{"compound": "SiO2 on Si(001) (model 2)", "system": "regular Si-Si bond with added Cl (charge 0; spin moment 1 μB; 1.0 Å into the Si from the interface; nearest its centre are Si at 0.9 Å, Cl at 1.7 Å and Si at 1.9 Å) in a stack", "method": "PBEsol on HSE06 geometries", "remark": "atoms' shifts narrowly missed their lab check; one small model of the interface; the named bond stays whole, and another breaks", "initial-state Si 2p binding energy shift due to the defect, for a single atom 0.9 Å from the defect centre [eV]": 0.29, "initial-state Si 2p binding energy shift due to the defect, for a single atom 1.9 Å from the defect centre [eV]": -0.04, "initial-state O 1s core-level shift (CLS) in binding energy due to the defect for a single atom at 2.3 Å from its centre (lower in value of 2 inequivalent sites there) [eV]": 0.10, "defect-induced ΔEB(O 1s) (initial state, one atom 2.3 Å from the defect center, higher of 2 distinct values there) [eV]": 0.23, "initial-state O 1s binding energy shift due to the defect, for a single atom 2.5 Å from the defect centre [eV]": -0.03, "initial-state O 1s binding energy shift due to the defect, for a single atom 3.1 Å from the defect centre [eV]": 0.01}
{"compound": "HfO2/SiO2 on Si(001)", "system": "Si dangling bond (backed by two Si and one O) with added SH (charge 0; at the Si/SiO2 interface at the channel's upper face; nearest its centre are S at 0.8 Å, H at 1.2 Å and Si at 1.5 Å) in a stack", "method": "PBEsol on HSE06 geometries", "remark": "atoms' shifts narrowly missed their lab check; one small model of the interface", "initial-state Si 2p binding energy shift due to the defect, for a single atom 3.3 Å from the defect centre [eV]": 0.02, "defect-induced Si 2p core-level binding energy shift (initial-state approximation, mean of 2 atoms at 3.4 Å from the defect centre) [eV]": 0.08, "initial-state Si 2p binding energy shift due to the defect, for a single atom 3.5 Å from the defect centre [eV]": 0.00, "initial-state Si 2p binding energy shift due to the defect, for a single atom 3.6 Å from the defect centre [eV]": 0.03, "initial-state O 1s binding energy shift due to the defect, for a single atom 3.7 Å from the defect centre [eV]": -0.09, "initial-state Si 2p binding energy shift due to the defect, for a single atom 3.8 Å from the defect centre [eV]": 0.00}